First-principles data

Crystal; Space group; System; Method; Remark; Calculated band-gap energy [eV]; measured
Sn3TiSSe7; Cm, no. 8; -; rev-vdW-DF2; -; 0.00; -
ScGaNb2O8; P-1, no. 2; (010) in-plane biaxial strain of +4.5%, no out-of-plane cell relaxation; HSE06; -; 4.32; -
MnIrCoSn; F-43m, no. 216; -; HSE12s; -; 0.00; -
CSe2; P42/mnm; -; HSEsol; -; 2.91; -
RhCuAl3; I4mm; -; v2-sregTM; -; 0.00; -
Hg3SnSe2Te2; P4mm, no. 99; -; r²SCAN; -; 0.00; -
NiAs-type IrSn; P63/mmc, no. 194; under 3 GPa; r²SCAN+rVV10; -; 0.00; -
Rb2ZnSnTe4; I-42m, no. 121; uniaxial strain ε = -0.5% along [001]; HSE06; -; 1.59; -
Pb7SSe5Te; R3m, no. 160; uniaxial strain ε = +3% along [0001]; LDA; doubtful: the gap is so narrow that the bands may be crossed or inverted; 0.13; -
neodymium cuprate (Nd2CuO4); I4/mmm, no. 139; -; HSE06; doubtful: the run may have ended in a false, metastable or unconverged electronic or spin state; 0.00; -
HfTaCoSi2; I-4m2, no. 119; -; MN12-SX; -; 0.00; -
GeSiO4; I41md, no. 109; (001)-plane biaxial strain: +3%; HSE06; -; 4.96; -
Cs2NaMnClF5; I4mm, no. 107; -; HSE06; -; 3.63; -
LuZrSi2; Amm2, no. 38; -; HSEsol; -; 0.00; -
stannite Cu2ZnGeTe4; -; (110)-plane biaxial strain: -0.5%; LDA; -; 0.00; -
K8NaLi3As4; Imm2, no. 44; -; GW (G₀W₀@r²SCAN); -; 1.09; -
2H-ScCuO2; P63/mmc, no. 194; applied [11-20]–[1-100] shear of +3%; HSE06; -; 3.65; unstrained ScCuO2 (phase not stated): optical gap 3.3 eV
Ir5Sn2; P4/mmm, no. 123; -; optB86b-vdW; -; 0.00; -
LaGa2; P6/mmm, no. 191; uniaxial strain ε = -1% along [1-100]; HISS; -; 0.00; unstrained LaGa2 (P6/mmm): band gap 0 eV (a metal, no gap)
Sc4C3; I-43d, no. 220; (001)-plane biaxial strain: +1.5%; M06-HF; -; 5.21; -
W6Fe7; R-3m, no. 166; -; HSEsol; -; 0.00; -
Si2C3; Imm2, no. 44; under 3 GPa; HSE06; -; 0.00; -
BaSrHg2Sb2; P-3m1, no. 164; under 6 GPa; GGA-PBEsol; -; 0.00; -
Sc2FeZn4Ge2; I4/mmm, no. 139; -; HSE06; -; 0.00; -